Q: What does HSE06 ΔSCF on r²SCAN geometries give for In on Si's site next to Te on Si's site in diamond cubic Si in Fd-3m (charge +1, atom: In with 3 Si at 2.49 Å and 1 Te at 2.85 Å, part of the defect) (remark: such values missed their lab check, which had only other elements; one k-point can split like atoms by about 0.3 eV)?
A: The core-level In 3d binding-energy shift (relative to In on Si's site at charge -1) is 1.18 eV.

Task: estimate the DD-RSH-CAM result for gadolinium on the zirconium site (GdZr) in ordered Hf$_{0.5}$Zr$_{0.5}$O$_2$ in P$\bar{1}$ (alloy with ordered site occupancies).
Answer: distance from the Gd atom to its nearest neighbour, O (charge +1) 2.19 Å, displacement of the Gd atom from the lattice site (charge +1) 0.20 Å, distance from the Gd atom to its nearest neighbour, O (charge -1) 2.19 Å and displacement of the Gd atom from the lattice site (charge -1) 0.06 Å

Q: What does r²SCAN+rVV10//rev-vdW-DF2 give for CH$_3$N(CH$_2$)CH$_2$CH$_2$N(CH$_3$)CH$_3$ adspecies on the Si termination of CoSi$_2$(111) (remark: the same calculation in rev-vdW-DF2 missed its lab check)?
A: The formation energy (against CH4(g), NH3(g) and H2(g)) is 5.20 eV.

Task: estimate the binary-encounter-Bethe (BEB) theory on Hartree-Fock orbitals with an ωB97M-V threshold result for gaseous InMe2(NEtMe) (name: (ethylmethylamido)dimethylindium) (remark: not checked against measurements).
Answer: peak total electron-impact ionization cross section 20.9 Å² and electron energy at the peak of the ionization cross section 75 eV